{"compound": "OH-covered β-Ga₂O₃(010) (terminal hydroxyl density 5.8 nm⁻², bridging hydroxyl density 5.8 nm⁻²)", "system": "surface O atom (bonded to Ga, and to W of the adsorbate; 0.3 Å below the adsorbate-free surface's top heavy atom) beside the adsorbed product of the step O-H* + WF6 → O-WF5* + HF, coverage = 0.73/nm2", "method": "r2SCAN+rVV10", "remark": "the product may have lower forms", "bond length O-Ga [Å]": 1.98, "bond length O-W (to the adsorbate) [Å]": 1.78}